First-principles data

We ran r²SCAN+rVV10//rev-vdW-DF2 on the surface reaction Ta(CH3)2(NH2)Cl2* → Ta(CH3)2Cl2* + NH2* on the N termination of ε-phase TaN(10-11) (remark: this method puts whole depositions too far uphill; a bond is so stretched that an adsorbate may be little more than its pieces) and found that its reaction energy with each species adsorbed separately is -0.74 eV. When Co(CH3NC(CH3)NCH3)* + O* → Co* + CH3NC(CH3)(O)NCH3* on Co(0001) (Me-amd: N,N'-dimethylacetamidinate) is calculated with r²SCAN+rVV10//rev-vdW-DF2 (remark: this method puts whole depositions too far uphill), the reaction energy with each species adsorbed separately is 1.38 eV. We ran RPBE//rev-vdW-DF2 on breakdown of CH2CCC already adsorbed on Co/Si-terminated CoSi2(110) into CH2C* and C2* (remark: not checked against measurements) and found that its reaction energy with each species adsorbed separately is 0.72 eV. We ran RPBE//r²SCAN+rVV10 on the reaction O-Zr(NEtMe)3* → O-Zr(NEtMe)(NMeCHMe)* + HNEtMe (hydrogen transfer between ligands; following O-H* + Zr(NEtMe)4 → O-Zr(NEtMe)3* + HNEtMe; the grafted Zr is bonded to one O and one OH of the surface) on α-cristobalite SiO2(101) slab with 4.9 single Si–OH groups per square nanometer of surface (slab area 1.63 nm² per cell) (remark: not checked against measurements; other bonds change too) and found that its reaction energy ΔE with the products at infinite separation is 0.74 eV, its surface reaction energy before desorption of the gaseous product is 0.68 eV and its energy of desorption of the volatile reaction product is 0.06 eV. We ran r²SCAN+rVV10//rev-vdW-DF2 on the reaction cyclo[CH2CH2CH2CH2CH2CH2CHCH]* → cyclo[CH2CH2CH2CHCH2CH2CHCH]* + H* on Ir(100) (remark: not checked against measurements) and found that its reaction energy with each species adsorbed separately is -0.37 eV. We ran r²SCAN+rVV10//rev-vdW-DF2 on loss of one H atom from adsorbed Ni(C2H5)Cl to the surface, forming Ni(C2H4)Cl* and H*, on Al-terminated Ni2Al3(10-11) (remark: this method puts whole depositions too far uphill; a bond is so stretched that an adsorbate may be little more than its pieces) and found that its reaction energy with each species adsorbed separately is -0.09 eV. We ran r²SCAN+rVV10//rev-vdW-DF2 on the surface reaction SiH2Cl2* → SiHCl2* + H* on the (110) face of CsCl-type RuSi with mixed Ru–Si termination and 2.1 preadsorbed C(CH2)3 per nm² (0.97 nm² cell, tmm: trimethylenemethane) (remark: not checked against measurements; the surface itself rearranges; the layer rearranges into a higher form than its reference, and a lower one may exist; an adsorbed state may be short-lived; it may split as it lands) and found that its reaction energy with each species adsorbed separately is -0.56 eV. When SiBrI3* dissociation into SiI3* and Br* on the Si-terminated C49-TiSi2(021) surface (a < c < b) is calculated with r²SCAN+rVV10//rev-vdW-DF2 (remark: not checked against measurements; the surface itself rearranges; an adsorbate has partly split), the reaction energy with each species adsorbed separately is -1.83 eV. When the etch step (*C)3Si• + ClF3(g) → (*C)3SiF + ClF2(g) (the dangling bond taking F from ClF3) on 4H-SiC(0001) surface with each topmost Si atom terminated by one H atom (supercell cross-section 0.98 nm²) is calculated with HSE06-D3(BJ)//r²SCAN+rVV10 with a ωB97M-V cluster correction (remark: not checked against measurements; a structure isn't fully relaxed; on the hexagonally stacked one of this polytype's two terraces), the energy of reaction for infinitely separated reactants and products is -4.72 eV. When the etch step F2(g) → F (on a further Si) + F (on the site's own Si), with the surface's Ge-Si (the named bond) parted, and Ge-H formed (the first reaction of F2 near the Si-Ge back bond of (*Ge)2(*GeH)SiH) on Si0.5Ge0.5(100)-(2×1), with one H on each dimer atom (near the site: one Ge that starts bonded to Si at 2.39, Si at 2.40, Si at 2.44 and Ge at 2.45 Å, 1.22 nm² cell) is calculated with r²SCAN+rVV10 (remark: not checked against measurements; one random arrangement of the alloy), the E(product) − E(separated reactants) is -5.90 eV. We ran RPBE//rev-vdW-DF2 on the reaction Mo(NH)I3* → MoNI3* + H* on Mo/N-terminated β-Mo2N(001) (remark: this method puts whole depositions too far uphill; the program warned about an electronic state) and found that its reaction energy with each species adsorbed separately is 0.10 eV. When the reaction Ga(CH3)2* → GaCH3* + CH3* (decomposition of an adsorbed fragment; the group's CH3 moves to a surface In atom that is bonded to its site, and its Ga atom bonds to a surface P atom that is two bonds from its site) at two bonded surface atoms (In-CH3 and P-Ga(CH3)2) on otherwise clean InP(110) (1.47 nm² cell) is calculated with rev-vdW-DF2//r²SCAN+rVV10 (remark: not checked against measurements), the reaction energy ΔE is 0.33 eV and the reaction energy to the product, at the best site found is -0.01 eV. We ran r²SCAN+rVV10 on the reaction P=O + HCl → P(Cl)-OH of one molecule with one P=O bond in phosphosilicate glass (PSG) with P:Si = 1:8 (Si32P4O74 model) (lowest value found among bonds of this type) (remark: this method missed its lab check on reaction energies; the glass is a bond-switching model) and found that its E(product) − E(empty glass) − E(free molecule) is 0.63 eV. We ran r²SCAN+rVV10//rev-vdW-DF2 on CH3NH* dissociation into CH3N* + H* on ScSi(010) (Sc/Si termination, c < a < b setting) (remark: not checked against measurements) and found that its reaction energy with each species adsorbed separately is 0.50 eV. We ran RPBE//rev-vdW-DF2 on the dissociation of adsorbed SiH3CH3 into adsorbed SiH2CH3 and adsorbed H on the Si-terminated (011) surface of IrSi (b < a < c setting) precovered with 7.6 Si per nm² (cell cross-section 1.57 nm^2) (remark: not checked against measurements) and found that its reaction energy with each species adsorbed separately is -0.88 eV. We ran rev-vdW-DF2 on r²SCAN+rVV10 geometries on the reaction Ge-Ge + HF → Ge-F + H-Ge of one molecule with one Ge-Ge bond in GeSe in non-crystalline form (single reaction site chosen for low ETS, 2.59 Å bond, first shell of attacked Ge: 2 Se and 1 Ge, of leaving Ge: 3 Se and 1 Ge, θ at the leaving atom = 107°, 116° and 122° relative to the bond) (remark: the same calculation in r2SCAN+rVV10 missed its lab check on reaction energies; a learned potential made the glass) and found that its E(product) − E(empty glass) − E(free molecule) is -0.20 eV. When the reaction Hf-O + HBr → Hf-Br + H-O of one molecule with one Hf-O bond in HfSiO4 in non-crystalline form (for one representative 2.02 Å Hf–O bond, attacked Hf coordinated by 6 O, leaving O by 3 Hf, at 113° and 147° to the breaking bond) is calculated with r²SCAN+rVV10 (remark: this method missed its lab check on reaction energies; a learned potential made the glass; other bonds change too; the search is unsure in glasses with a metal; the molecule splits at another bond first; the attacked bond doesn't fully break), the E(product) − E(empty glass) − E(free molecule) is 0.88 eV. When the reaction Al(iPr-amd)I2* → AlI2* + iPr-amd* on Al/Cu-terminated θ-CuAl2(101) (iPr-amd: N,N'-diisopropylacetamidinate) is calculated with RPBE//rev-vdW-DF2 (remark: this method puts whole depositions too far uphill), the reaction energy with each species adsorbed separately is 0.00 eV. We ran optB88-vdW//rev-vdW-DF2 on the reaction AlCpCl* → AlCl* + (Cp)* on Al/Cu-terminated η2-CuAl(001) (axes b < c < a) (remark: this method puts whole depositions too far uphill) and found that its reaction energy with each species adsorbed separately is -0.36 eV. We ran r²SCAN+rVV10 on the reaction O-H* + Sn(tBu)(NMe2)3 → O-Sn(tBu)(NMe2)2* + HNMe2 (first ligand exchange) on hydroxylated α-Al2O3(0001), with 15.3 bridging OH per nm² (slab area 1.37 nm² per cell) (remark: not checked against measurements; other bonds change too) and found that its energy of reaction ΔEr (reactants and products both separated) is -1.17 eV. When the reaction Ti(NH2)Cp2* + H* → Ti(NH2)(Cp)* + CpH* on N/Ti-terminated TiN(100) is calculated with r²SCAN+rVV10//rev-vdW-DF2 (remark: this method puts whole depositions too far uphill), the reaction energy with each species adsorbed separately is 0.51 eV. When dissociation of adsorbed cyclo[CH(CH3)CH2CH2CH2CH2] into adsorbed cyclo[C(CH3)CH2CH2CH2CH2] and adsorbed H on the Al-terminated D023 ZrAl3(110) slab is calculated with optB88-vdW//rev-vdW-DF2 (remark: not checked against measurements), the reaction energy with each species adsorbed separately is 0.23 eV. We ran rev-vdW-DF2 on the reaction O3* → O2* + O* on Rh(211) precovered with 2.8 CH2CHCH2 per nm² (1.07 nm² cell) (remark: not checked against measurements; an adsorbed state may be short-lived; it may split as it lands; the layer rearranges into a higher form than its reference, and a lower one may exist) and found that its reaction energy with each species adsorbed separately is -2.52 eV. We ran optB88-vdW//rev-vdW-DF2 on SiH4* → SiH3* + H* over Si-terminated Mo3Si(110) in the presence of 3.7 PF3 per nm² (cell cross-section 1.35 nm^2) (remark: not checked against measurements; the layer rearranges into a higher form than its reference, and a lower one may exist) and found that its reaction energy with each species adsorbed separately is 0.20 eV.